Simulation summary

RPBE//r²SCAN+rVV10 predicts that a neutral Mg atom on In's site in bare InSb(110) (in-plane supercell area 1.80 nm²) (remark: r2SCAN+rVV10 missed its lab check) has a ΔE_seg(L6→L1, the top layer), negative for favourable segregation of 0.31 eV, an E_seg(6→2), negative = favourable of 0.02 eV, an energy change on moving the atom from the sixth layer to the third layer of 0.03 eV and a ΔE(6→4), negative when favorable of 0.01 eV. rev-vdW-DF2//r²SCAN+rVV10 gives a neutral B atom on Ga's site in bare GaSb(110) (in-plane supercell area 1.58 nm²) (remark: r2SCAN+rVV10 missed its lab check) a ΔE_seg(L6→L1, the top layer), negative for favourable segregation of 0.11 eV, an E_seg(6→2), negative = favourable of -0.04 eV, an energy change on moving the atom from the sixth layer to the third layer of -0.08 eV and a ΔE(6→4), negative when favorable of -0.01 eV.